Computed values

formula & symmetry & system & theory & remark & result \\
\hline
Ca10LiIn & P-1 & - & r²SCAN & doubtful & density of states N(E) averaged over approximately EF ± 0.4 eV 1.004 states/eV per atom \\
PtAu7 & No. 225 & neutral gold monovacancy (VAu) (next to 10 Au and 2 Pt), cell size N_atoms = 32 & r2SCAN+SOC & - & density of states N(E) averaged over approximately EF ± 0.4 eV 0.306 states/eV per atom \\
C14 Laves phase ScTc2 & - & neutral scandium monovacancy (VSc), cell size N_atoms = 36 & optB88-vdW & - & density of states N(E) averaged over approximately EF ± 0.4 eV 0.933 states/eV per atom \\
Fe4Co2PtNi9 & No. 47 & - & r2SCAN+rVV10 & - & density of states N(E) averaged over approximately EF ± 0.4 eV 0.506 states/eV per atom; degree of spin polarisation around EF -43.06 %; maximum local spin moment 3.214 Bohr magnetons \\
CoIn6 & No. 123 & gallium replacing indium (GaIn) (site 1 of 3), on 1 of 24 sublattice sites & HSEsol & - & density of states N(E) averaged over approximately EF ± 0.4 eV 0.492 states/eV per atom \\
CeCo3B2 & P6/mmm & - & HISS & - & density of states N(E) averaged over approximately EF ± 0.4 eV 0.306 states/eV per atom \\
Mg6FePd5In2 & C2/m & middle pair & r²SCAN & - & density of states N(E) averaged over approximately EF ± 0.4 eV 0.369 states/eV per atom; degree of spin polarisation around EF -5.38 %; net spin magnetization integrated over the cell 5.17 Bohr magnetons; maximum local spin moment 2.811 Bohr magnetons; energy change ΔE on forming the pair from isolated defects -0.054 eV \\
TiTe4 & No. 124 & - & OFR2 & - & density of states N(E) averaged over approximately EF ± 0.4 eV 0.342 states/eV per atom \\